DFT results

Compound & System & Functional & Remark & Barrier along the proposed path, relative to the gas-phase reactant [eV] \\
\hline
dissociation of adsorbed MoBr$_{4}$ into adsorbed MoBr$_{3}$ and Br on Br-precovered Mo(110) (5.3 Br atoms per nm²) & supercell area of 1.12 nm² & r2SCAN+rVV10//rev-vdW-DF2 & the same calculation in rev-vdW-DF2 missed its lab check on clean surfaces' barriers; the barrier may be too high, as the path starts above the reactants' lowest state; no saddle, and the path may rise further & -3.12 \\